Computed values

Compound & Symmetry & System & Method & Result \\
\hline
HfGeO$_4$ & P-4m2 & - & SCAN & calculated band gap 1.65 eV \\
C$_5$H$_8$BrIN$_2$OSe & P-1 & - & HSE06+D3(BJ) & lowest optical phonon at the zone centre (negative if imaginary) 34.46 cm⁻¹ \\
C$_{24}$H$_{15}$PF$_6$O$_8$S$_8$ & P-1 & - & r²SCAN+D3(BJ) & volume 11.2 Å³/atom \\
Sn$_3$MgPbSe$_2$Te$_3$ & Amm2 & +0.5% biaxial strain in the (001) plane & PET-OMat-S (machine-learned potential) & volume 30.9 Å³/atom \\